DFT results

1. MoTe2, sheet, two layers, parallel, Te over a hollow: rev-vdW-DF2 lattice constant a 3.549 Å, mean distance to the nearest neighbour 2.737 Å, height between the outermost atoms 10.71 Å, spacing of the two layers' centres 7.084 Å
2. LaAgO2 [R-3m]: r2SCAN meta-GGA lattice constant a 3.814 Å, lattice constant c 18.45 Å, density 5.973 g/cm³, mean distance to the nearest neighbour 2.137 Å, mean distance from La to its 6 nearest neighbours 2.434 Å
3. tungsten telluride, freestanding sheet, bilayer, parallel stacking, Te over Te: rev-vdW-DF2 lattice constant a 3.532 Å, mean distance to the nearest neighbour 2.735 Å, height between the outermost atoms 11.47 Å, spacing of the two layers' centres 7.826 Å
4. Cd2AsBr, freestanding sheet: PBE+D3(BJ) lattice constant a 4.459 Å, mean distance to the nearest neighbour 2.646 Å, height between the outermost atoms 3.854 Å
5. TaWCN [No. 25]: r2SCAN meta-GGA lattice constant a 2.862 Å, lattice constant b 2.936 Å, lattice constant c 10.14 Å, density 15.23 g/cm³, mean distance to the nearest neighbour 2.212 Å, mean distance from Ta to its 6 nearest neighbours 2.223 Å
6. Ga3AlP2Sb2 [No. 8]: r2SCAN meta-GGA lattice constant a 15.18 Å, lattice constant b 4.091 Å, lattice constant c 7.080 Å, density 4.608 g/cm³, mean distance to the nearest neighbour 2.449 Å, β of the conventional cell 117.4 °
7. GeBiSbS4, freestanding sheet, bilayer, parallel stacking, S over S: rev-vdW-DF2 lattice constant a 3.893 Å, mean distance to the nearest neighbour 2.678 Å, height between the outermost atoms 23.66 Å, spacing of the two layers' centres 13.58 Å
8. 4H-zinc(II) sulfide: GGA-PBEsol lattice constant a 3.787 Å, lattice constant c 12.40 Å, density 4.204 g/cm³, mean distance to the nearest neighbour 2.320 Å, mean distance from S to its 4 nearest neighbours 2.321 Å; vs lab value: a = 3.82, c = 12.48 Å (4H); ZnS (phase not stated): density 4.08 g/cm³
9. diindium tritelluride, freestanding sheet: PBE+D3(BJ) lattice constant a 4.208 Å, mean distance to the nearest neighbour 2.931 Å, height between the outermost atoms 7.062 Å
10. InGaSe2, freestanding sheet, two monolayers stacked with a 180° twist, selenium over hollow sites: PBE+D3(BJ) lattice constant a 3.896 Å, mean distance to the nearest neighbour 2.573 Å, height between the outermost atoms 13.23 Å, spacing of the two layers' centres 8.110 Å
11. ScSbSe2Te, freestanding sheet: PBE+D3(BJ) lattice constant a 3.984 Å, mean distance to the nearest neighbour 2.800 Å, height between the outermost atoms 6.767 Å
12. BiSbTe3, freestanding sheet, bilayer, 180° twist, Te on top of Te: PBE+D3(BJ) lattice constant a 4.284 Å, mean distance to the nearest neighbour 3.050 Å, height between the outermost atoms 18.76 Å, spacing of the two layers' centres 11.26 Å
13. MgSiS3, sheet, two layers, parallel, S over a deeper S: rev-vdW-DF2 lattice constant a 3.452 Å, mean distance to the nearest neighbour 2.375 Å, height between the outermost atoms 14.93 Å, spacing of the two layers' centres 8.910 Å
14. magnesium dichloride, freestanding sheet, bilayer, parallel stacking, Cl over Cl: PBE+D3(BJ) lattice constant a 3.622 Å, mean distance to the nearest neighbour 2.506 Å, height between the outermost atoms 9.164 Å, spacing of the two layers' centres 6.399 Å
15. InBiPBr, sheet: PBE+D3(BJ) lattice constant a 4.006 Å, mean distance to the nearest neighbour 2.824 Å, height between the outermost atoms 5.004 Å
16. Ta2NbN3 [No. 189]: GGA-PBEsol lattice constant a 5.071 Å, lattice constant c 2.866 Å, density 12.93 g/cm³, mean distance to the nearest neighbour 2.212 Å, mean distance from N to its 6 nearest neighbours 2.216 Å